Computed values

Within r2SCAN, C on O's site next to C on O's site in monoclinic HfO2 (P21/c) (charge +1, at a 3-fold site of O, C1 symmetry, atom: the other of the defect's two C, with 1 C and 3 Hf as neighbours) is found to have an on-site IFC along the stiffest principal axis (rest of the lattice fixed) of 62.8 eV/Å², a self-force constant along the middle principal axis with the rest of the lattice frozen of 9.31 eV/Å² and a self-force constant along the softest principal axis with the rest of the lattice frozen of 7.66 eV/Å².